Simulation summary

Crystal  Symmetry  Theory  ε$_s$
F$_5$OV$_2$  P1  r²SCAN+U and HSE06  7.3
C2H3AgN4  C2/c  r²SCAN and r²SCAN+rVV10  4.3
CuGdOSe  P4/nmm  r²SCAN and HSE06  18.6
potassium fluorozirconate (K$_2$ZrF$_6$)  C2/c  r2SCAN meta-GGA  8.1
Be$_3$O$_4$Zn  I$\bar{4}$2m  r2SCAN meta-GGA  8.0
BaCaSn  Pnma  r2SCAN meta-GGA  26.0
IrSb2  P21/c  r2SCAN meta-GGA  29.5
lutetium scandate (LuScO$_3$)  Pnma  r2SCAN meta-GGA  29.1